[r2SCAN meta-GGA] Li3AuO3 (P42/mnm): ΔE_hull = 0.0 meV per atom, atomisation energy per atom = 3.89 eV/atom, mass per unit volume = 5.98 g/cm³, heat of formation with spin-orbit effects included = -1.517 eV/atom; vs expt.: density = 5.93 g/cm³ (powder, from unit cell)
[r2SCAN meta-GGA] BaIrAl2 (Cmcm): superconducting T_c for a Coulomb pseudopotential of 0.10 = 0.25 K, superconducting T_c for a Coulomb pseudopotential of 0.16 = 0.00 K